{"compound": "In2SbSe", "space_group": "P4/mmm", "system": "(210) surface", "method": "r2SCAN+rVV10", "surface energy σ [J m⁻²]": 0.6}
{"compound": "zinc-blende ZnS", "system": "(110) slab", "method": "r2SCAN+rVV10", "surface energy σ [J m⁻²]": 0.7}
{"compound": "trigonal ScTi2N2", "space_group": "P-3m1, #164", "system": "(01-12) slab", "method": "r2SCAN+rVV10", "surface energy σ [J m⁻²]": 1.8}
{"compound": "tetragonal CeIn2Bi", "space_group": "P4/mmm, #123", "system": "(001) slab", "method": "r²SCAN", "surface energy σ [J m⁻²]": 0.6}
{"compound": "hexagonal BaAl2O4", "space_group": "P63", "system": "(10-10) surface", "method": "r²SCAN", "surface energy σ [J m⁻²]": 1.6}
{"compound": "L12 Pt3Zn", "system": "(111) slab", "method": "r²SCAN", "surface energy σ [J m⁻²]": 1.6}
{"compound": "rhombohedral Zr2Zn3Al", "space_group": "R-3m, #166", "system": "(11-20) slab", "method": "r²SCAN", "surface energy σ [J m⁻²]": 1.8}
{"compound": "orthorhombic TbNiGa4", "space_group": "Cmcm, #63", "system": "(010) slab, spin-restricted", "method": "r²SCAN", "surface energy σ [J m⁻²]": 1.2}
{"compound": "tetragonal ScMn2B2", "space_group": "I4/mmm, #139", "system": "(114) slab", "method": "r²SCAN", "surface energy σ [J m⁻²]": 2.6}
{"compound": "orthorhombic Zr5Si4", "space_group": "Pnma, #62", "system": "(021) slab", "method": "r²SCAN", "surface energy σ [J m⁻²]": 1.9}
{"compound": "orthorhombic Fe13Ni3", "space_group": "Amm2, #38", "system": "(011) slab", "method": "r²SCAN", "surface energy σ [J m⁻²]": 2.5}
{"compound": "monoclinic La4N3", "space_group": "C2/m, #12", "system": "(10-1) slab", "method": "r2SCAN+rVV10", "surface energy σ [J m⁻²]": 1.0}
{"compound": "Sm2ErGa2", "space_group": "P4/mbm", "system": "(211) surface", "method": "r²SCAN", "surface energy σ [J m⁻²]": 1.2}
{"compound": "tetragonal BiGa3Te2", "space_group": "I4/mmm, #139", "system": "(211) slab", "method": "RPBE", "remark": "perhaps lowered by a distortion", "surface energy σ [J m⁻²]": 0.0}
{"compound": "In4Sn3O12", "space_group": "P-1", "system": "(2-10) surface", "method": "r²SCAN", "surface energy σ [J m⁻²]": 1.1}
{"compound": "orthorhombic YPdCu", "space_group": "Pmma, #51", "system": "(012) slab", "method": "r²SCAN", "surface energy σ [J m⁻²]": 1.2}
{"compound": "cubic VCr", "space_group": "Pm-3m, #221", "system": "(210) slab, spin-restricted", "method": "GGA-PBEsol", "surface energy σ [J m⁻²]": 3.5}
{"compound": "monoclinic LaAsO3", "space_group": "P2_1/m, #11", "system": "(10-1) slab", "method": "r²SCAN", "surface energy σ [J m⁻²]": 0.6}
{"compound": "trigonal W2Al", "space_group": "P-3m1, #164", "system": "(01-11) slab", "method": "r²SCAN", "surface energy σ [J m⁻²]": 2.6}
{"compound": "alpha-Tl", "system": "(11-22) slab", "method": "r2SCAN+rVV10", "surface energy σ [J m⁻²]": 0.5, "lab value": "Tl (phase not stated): mean surface energy 0.56 J/m² (553 K)"}
{"compound": "BaPtSi3", "space_group": "I4mm", "system": "(110) surface", "method": "r²SCAN", "surface energy σ [J m⁻²]": 0.8}
{"compound": "triclinic Be8Sn7CAs12P4", "space_group": "P1, #1", "system": "(2-10) slab", "method": "r²SCAN", "remark": "may be polar", "surface energy σ [J m⁻²]": 0.9}
{"compound": "monoclinic CsSb2F7", "space_group": "C2/c, #15", "system": "(31-1) slab", "method": "r²SCAN", "surface energy σ [J m⁻²]": 0.2}
{"compound": "tetragonal ScRh4In3", "space_group": "I4/mmm, #139", "system": "(100) slab", "method": "LDA", "surface energy σ [J m⁻²]": 1.6}